Computed values

Task: estimate the PBEsol result for Ti8 V1 (space group I4/mmm, tetragonal).
Answer: cell volume per atom 16 Å³/atom

Q: What does PET-MAD-S 1.6 (machine-learned potential) give for Ag3Pd3Sn2 (space group R3m)?
A: The minimum optical phonon frequency ω_min at the Γ point (imaginary modes negative) is 45.37 cm-1.

Task: estimate the PBEsol result for Nb10Cr (space group C2/m).
Answer: calculated energy gap 0.0 eV

Task: estimate the optB88-vdW result for As1 Bi3 Ga4 (space group R3m, rhombohedral) (remark: doubtful: it includes the strain energy of another functional's geometry).
Answer: ΔEf 0.0 eV atom⁻¹

Task: estimate the HSE06 result for an isolated sheet of Co1 I2 (at the lattice parameters of CdI2).
Answer: calculated energy gap 3.0 eV

Q: What does HSE06 give for Sb1 Sc1 V1 (space group I4/mmm, tetragonal) (remark: without LO-TO splitting)?
A: The ω_max(Γ) is 282 cm-1.

Q: What does r²SCAN give for C4 Hf1 Si1 Zr2 (space group P3m1, trigonal) (pressurized to 5 GPa)?
A: The cell volume per atom is 14 Å³/atom.

Task: estimate the GFN1-xTB (tight binding) result for Al2 Ga1 P3 (space group P3m1, trigonal) (uniaxially strained by -1.6% along [0001]).
Answer: cell volume per atom 22 Å³/atom